Computed values

Crystal  Symmetry  System  Functional  Remark  Volume per atom [Å3/atom]
Cu7 Ni5  Cmmm, no. 65  -  HSE12s  doubtful  12
C6H4ClNO  P2_1, no. 4  -2% biaxial strain in the (100) plane  rVV10  -  11
Co1 F1 O1  P4_12_12, no. 92  spins parallel  DFT (LDA)  doubtful  9
Lu1 O1 P1 Zn1  R-3m, no. 166  +1.2% uniaxial strain along [0001]  DFT-HSE06  -  16
La2C2As4ClF  Pm  -  N12  -  25
Cu2 Ni1 Ti1  P2_1/m, no. 11  +1% biaxial strain in the (001) plane  PET-OMAD-S (machine-learned potential)  -  12
BaSrSn2F12  R-3m  -  SevenNet-0 (machine-learned potential)  -  15
Co6 Mo1 Ti1  I4/mmm, no. 139  -  SevenNet-0 (machine-learned potential)  -  12